Calculated properties

scandium monogermanide(111) surface [Cmcm, orthorhombic] / DFT-PBEsol / surface energy per unit area 1.20 J/m2
MgCd3S4 [Pmn21], (100) surface / DFT (r2SCAN) / surface energy per unit area 0.49 J/m2
CuHg2BSe4(100) surface [I-4, tetragonal] / DFT (r2SCAN) / surface energy per unit area 0.28 J/m2
ThNi5Si3 [Cmcm], (001) surface, no spin / DFT (r2SCAN) / surface energy per unit area 2.11 J/m2